crystal & symmetry & method & remark & energy of mixing from Li2TaNbO6 and Na2TaNbO6 in the C2 structure [meV/atom] \\
\hline
NaLiTaNbO6 & C2 & DFT (PBE) & doubtful: the cell and its end members may not have kept one structure & -4.983 \\